{"formula": "cubic titanium germanide (Ti₇Ge)", "sg": "Pm3̄", "xc": "GGA-PBEsol", "bulk modulus [GPa]": 120}
{"formula": "orthorhombic ordered Hf₀.₇₅Ti₀.₂₅Ir", "sg": "Imm2", "xc": "GGA-PBEsol", "density of states within about 0.2 eV of the Fermi level [states/eV per atom]": 0.693}
{"formula": "tetragonal tin silicide (SnSi₂)", "sg": "I4̄m2", "case": "fixed GeSi₂ cell", "xc": "r²SCAN", "mean distance to the nearest neighbour [Å]": 2.358, "mean distance from the Sn site to its 4 nearest neighbours [Å]": 2.441}
{"formula": "trigonal Mg1 Se1 Te2 Zn2", "sg": "P3m1", "xc": "PET-OMAD-S (machine-learned potential)", "bulk modulus [GPa]": 46}